First-principles data

Sr8SnPbO12 in No. 148, -2% strain applied along the [11-20] axis by HSE06 => strong-absorption onset (α = 10 μm⁻¹) 4.508 eV, reflectance at 589 nm 10.09 %, n(589 nm) 1.931, imaginary part of the refractive index at 589 nm 0.000, n(193 nm) 2.371, imaginary part of the refractive index at 193 nm 0.443
K2Li4SbAs in No. 25, biaxially strained by +2.25% in the (001) plane by PBEsol => strong-absorption onset (α = 10 μm⁻¹) 2.082 eV, reflectance at 589 nm 32.71 %, n(589 nm) 3.596, imaginary part of the refractive index at 589 nm 0.504, n(193 nm) 0.740, imaginary part of the refractive index at 193 nm 1.416
Mg2Zn2S3Se in No. 160 by mBJ => strong-absorption onset (α = 10 μm⁻¹) 4.934 eV, reflectance at 589 nm 12.78 %, n(589 nm) 2.113, imaginary part of the refractive index at 589 nm 0.000, n(193 nm) 3.033, imaginary part of the refractive index at 193 nm 1.122
RbAgSiCl6 in P312, at 1 GPa by PBEsol => strong-absorption onset (α = 10 μm⁻¹) 4.937 eV, reflectance at 589 nm 9.468 %, n(589 nm) 1.889, imaginary part of the refractive index at 589 nm 0.000, n(193 nm) 2.292, imaginary part of the refractive index at 193 nm 0.234